{"compound": "tetragonal U3Co4Ge7", "space_group": "I4/mmm", "method": "DFT-r2SCAN", "ρ [g cm⁻³]": 10.32, "energy relative to the most stable decomposition products [meV per atom]": 21, "cohesive energy per atom [eV per atom]": 4.83, "Fermi-level density of states [per eV per atom]": 0.72}
{"compound": "tetragonal SrPt2Zn4", "space_group": "P4_2/mnm", "method": "DFT-r2SCAN", "ρ [g cm⁻³]": 9.91, "energy relative to the most stable decomposition products [meV per atom]": -18, "cohesive energy per atom [eV per atom]": 3.35, "Fermi-level density of states [per eV per atom]": 0.26}
{"compound": "hexagonal TiMn6Sn6", "space_group": "P6/mmm", "method": "DFT-r2SCAN", "ρ [g cm⁻³]": 7.50, "energy relative to the most stable decomposition products [meV per atom]": 44, "cohesive energy per atom [eV per atom]": 3.40, "Fermi-level density of states [per eV per atom]": 0.85}
{"compound": "Lu3Co2Al3", "space_group": "Cmcm", "method": "DFT-r2SCAN", "ρ [g cm⁻³]": 8.01, "energy relative to the most stable decomposition products [meV per atom]": 59, "cohesive energy per atom [eV per atom]": 4.53, "Fermi-level density of states [per eV per atom]": 0.50}
{"compound": "BaMn2O3", "space_group": "Immm", "method": "DFT-PBEsol", "ρ [g cm⁻³]": 6.13, "energy relative to the most stable decomposition products [meV per atom]": 214}
{"compound": "BaAuO2", "space_group": "C2/m", "method": "DFT-r2SCAN", "ρ [g cm⁻³]": 8.42, "energy relative to the most stable decomposition products [meV per atom]": 54, "cohesive energy per atom [eV per atom]": 4.42}
{"compound": "monoclinic CaInO2Cl", "space_group": "C2/m", "method": "r²SCAN+rVV10", "ρ [g cm⁻³]": 4.14, "energy relative to the most stable decomposition products [meV per atom]": 48, "cohesive energy per atom [eV per atom]": 4.79}
{"compound": "PbCu3Ni4V16O48", "space_group": "C2", "method": "DFT-r2SCAN", "ρ [g cm⁻³]": 3.84, "energy relative to the most stable decomposition products [meV per atom]": 16, "cohesive energy per atom [eV per atom]": 5.58}
{"compound": "Sc6Ni2Ge", "space_group": "Immm", "method": "DFT-r2SCAN", "ρ [g cm⁻³]": 4.34, "energy relative to the most stable decomposition products [meV per atom]": 41, "cohesive energy per atom [eV per atom]": 4.61, "Fermi-level density of states [per eV per atom]": 0.62}
{"compound": "Cr2MnFeAl2", "space_group": "P4mm", "method": "DFT-r2SCAN", "ρ [g cm⁻³]": 5.44, "energy relative to the most stable decomposition products [meV per atom]": 133, "cohesive energy per atom [eV per atom]": 3.75, "Fermi-level density of states [per eV per atom]": 0.44}
{"compound": "monoclinic Co2Ge3", "space_group": "C2/c", "method": "DFT-r2SCAN", "ρ [g cm⁻³]": 7.61, "energy relative to the most stable decomposition products [meV per atom]": 101, "cohesive energy per atom [eV per atom]": 4.19, "Fermi-level density of states [per eV per atom]": 0.34}
{"compound": "triclinic Ag2CdGeTeSe3", "space_group": "P1", "method": "r²SCAN+rVV10", "ρ [g cm⁻³]": 5.91, "energy relative to the most stable decomposition products [meV per atom]": 30, "cohesive energy per atom [eV per atom]": 3.09}
{"compound": "hexagonal TaRu7", "space_group": "P-6m2", "method": "DFT-r2SCAN", "ρ [g cm⁻³]": 13.16, "energy relative to the most stable decomposition products [meV per atom]": 39, "cohesive energy per atom [eV per atom]": 6.60, "Fermi-level density of states [per eV per atom]": 1.02}
{"compound": "Mg2Mo3O8", "space_group": "P63mc", "method": "DFT-r2SCAN", "ρ [g cm⁻³]": 5.42, "energy relative to the most stable decomposition products [meV per atom]": -57, "cohesive energy per atom [eV per atom]": 5.74}
{"compound": "rhombohedral KCu4As2", "space_group": "R-3m", "method": "DFT-r2SCAN", "ρ [g cm⁻³]": 5.91, "energy relative to the most stable decomposition products [meV per atom]": -19, "cohesive energy per atom [eV per atom]": 3.39, "Fermi-level density of states [per eV per atom]": 0.27}
{"compound": "monoclinic Mo7TeBr16Cl8", "space_group": "Cm", "method": "r²SCAN+U+rVV10", "ρ [g cm⁻³]": 4.24, "energy relative to the most stable decomposition products [meV per atom]": 86}
{"compound": "Ag2In2GeS6", "space_group": "Cc", "method": "DFT-r2SCAN", "ρ [g cm⁻³]": 4.54, "energy relative to the most stable decomposition products [meV per atom]": 0, "cohesive energy per atom [eV per atom]": 3.45, "experimental value": "density = 4.653 g/cm³ (monoclinic, calculated from X-ray cell)"}
{"compound": "tetragonal Nb5As4", "space_group": "I4/m", "method": "DFT-r2SCAN", "ρ [g cm⁻³]": 7.46, "energy relative to the most stable decomposition products [meV per atom]": 30, "cohesive energy per atom [eV per atom]": 5.56, "Fermi-level density of states [per eV per atom]": 0.34}
{"compound": "orthorhombic Na2LaGe4", "space_group": "Immm", "method": "DFT-r2SCAN", "ρ [g cm⁻³]": 4.68, "energy relative to the most stable decomposition products [meV per atom]": 22, "cohesive energy per atom [eV per atom]": 3.51, "Fermi-level density of states [per eV per atom]": 0.36}
{"compound": "orthorhombic Mg2HfS4", "space_group": "Pnma", "method": "DFT-r2SCAN", "ρ [g cm⁻³]": 3.86, "energy relative to the most stable decomposition products [meV per atom]": 137, "cohesive energy per atom [eV per atom]": 4.68}
{"compound": "hexagonal YHf3N4", "space_group": "P6_3/mmc", "method": "DFT-r2SCAN", "ρ [g cm⁻³]": 11.55, "energy relative to the most stable decomposition products [meV per atom]": 39, "cohesive energy per atom [eV per atom]": 7.20, "Fermi-level density of states [per eV per atom]": 0.28}
{"compound": "tetragonal NaInTe2", "space_group": "I4/mcm", "method": "r²SCAN+rVV10", "ρ [g cm⁻³]": 5.29, "energy relative to the most stable decomposition products [meV per atom]": -20, "cohesive energy per atom [eV per atom]": 2.93}
{"compound": "tetragonal Sc2InSn3", "space_group": "I4_1/amd", "method": "DFT-r2SCAN", "ρ [g cm⁻³]": 6.68, "energy relative to the most stable decomposition products [meV per atom]": -5, "cohesive energy per atom [eV per atom]": 3.86, "Fermi-level density of states [per eV per atom]": 0.41}
{"compound": "ErCrO3", "space_group": "Pnma", "method": "r²SCAN+U+rVV10", "ρ [g cm⁻³]": 8.34, "energy relative to the most stable decomposition products [meV per atom]": -67}